- TaSnO3 (space group C2), holes: HSE06 with spin–orbit coupling max. power factor/τ (Seebeck magnitude ≥ 100 μV/K, T = 900 K) 12 ×10¹⁰ W/(m K² s)
- CdMgSeS (space group R3m), holes: HSE06 with spin–orbit coupling max. power factor/τ (Seebeck magnitude ≥ 100 μV/K, T = 600 K) 13 ×10¹⁰ W/(m K² s)